According to r2SCAN meta-GGA, Ag at the Rh Σ11 (113) symmetric tilt GB with [1-10] tilt axis (fcc) (on a Rh site at a distance of 1.3 Å from the grain boundary plane, 1 solute atom per 0.84 nm² of boundary) (remark: this method missed its lab check) has a segregation energy from substitutional solution in bulk rhodium (negative when the solute is bound) of -0.17 eV.